[r2SCAN+rVV10 with HSE06 band edges] rhombohedral DyNaSe₂ (R-3m, No. 166), missing Dy atom (VDy), growth conditions most conducive to defect formation (remark: further charges may be stable): midgap formation energy = 1.56 eV
[r2SCAN with HSE06 band edges] orthorhombic InMg₂PN₄ (Pmn2₁, No. 31), Al on the Mg site (AlMg), chemical potential limit: equilibrium with host decomposition phases: midgap formation energy = -0.41 eV